Computed values

ionizing collision of an electron with a free ZnH(OH) molecule producing Zn(OH) + H⁺ + 2e; r²SCAN-D4//ωB97X-D3(BJ) (remark: not checked against measurements); thermodynamic threshold energy at 0 K 17.01 eV
gas-phase dissociative electron attachment e⁻ + Te(OH)(OEt) → Te(OEt) + OH⁻; PBE0-D3(BJ)//ωB97X-D3(BJ) (remark: not checked against measurements); thermodynamic threshold energy at 0 K 1.19 eV
the gas-phase dissociative electron attachment e⁻ + TiCl(OH)3 → Ti(OH)3⁻ + Cl; B2GP-PLYP-D3(BJ)//ωB97X-D3(BJ) (remark: not checked against measurements); thermodynamic threshold energy at 0 K 4.07 eV
gas-phase negative ion formation via e⁻ + IrI(CO)3 → Ir(CO)3 + I⁻; PBE0-D3(BJ)//ωB97X-D3(BJ) (remark: not checked against measurements); thermodynamic threshold energy at 0 K 0.03 eV
gas-phase dissociative electron attachment e⁻ + BH(OtBu) → B(OtBu) + H⁻; B2GP-PLYP-D3(BJ)//ωB97X-D3(BJ) (remark: not checked against measurements); thermodynamic threshold energy at 0 K 1.82 eV
gas-phase dissociative electron attachment e⁻ + SnHEt3 → SnEt3⁻ + H; r²SCAN-D4//ωB97X-D3(BJ) (remark: not checked against measurements); thermodynamic threshold energy at 0 K 1.51 eV
gas-phase dissociative ionization e⁻ + NEtMe2 → (CH3)2NCHCH3 + H⁺ + 2 e⁻, parent molecule: ethyldimethylamine; r²SCAN-D4//ωB97X-D3(BJ); thermodynamic threshold energy at 0 K 17.24 eV
the gas-phase dissociative ionization e⁻ + AsH2(SiMe3) → AsH(SiMe3)⁺ (rearranged) + H + 2 e⁻; r²SCAN-D4//ωB97X-D3(BJ) (remark: not checked against measurements); thermodynamic threshold energy at 0 K 10.45 eV
Br-loss channel forming SiOF⁻ in DEA to gaseous SiOFBr; CCSD(T)//ωB97X-D3(BJ) (remark: not checked against measurements); thermodynamic threshold energy at 0 K 0.70 eV
gas-phase negative ion formation via e⁻ + MoCl2Br2 → MoCl2Br + Br⁻; ωB97M-V//ωB97X-D3(BJ) (remark: not checked against measurements); thermodynamic threshold energy at 0 K -0.60 eV
gas-phase ion-pair formation e⁻ + cyclopentanone → C5H7O⁺ (SMILES O=C1[CH]CCC1) (rearranged) + H⁻ + e⁻; PBE0-D3(BJ)//ωB97X-D3(BJ) (remark: not checked against measurements); thermodynamic threshold energy at 0 K 10.87 eV
gas-phase dissociative ionization e⁻ + SiEtF2 → SiEtF⁺ + F + 2 e⁻; r²SCAN-D4//ωB97X-D3(BJ) (remark: not checked against measurements); thermodynamic threshold energy at 0 K 13.73 eV